TaSnS2 in P63/mmc by GGA-PBEsol -> N(E) within ~0.2 eV of EF 0.267 states/eV per atom
GeSi3C3Sn in P3m1 by revPBE+D3(BJ) -> N(E) within ~0.2 eV of EF 0.170 states/eV per atom
HfZrSi2O8 in Pmm2 by BLYP -> calculated minimum direct band gap 3.289 eV
HfZrO4 (hafnium zirconium oxide) in Pmmn, +1% strain applied along the [100] axis by AM05 (remark: doubtful) -> harmonic average of the effective mass of holes over crystal directions 1.129 m_e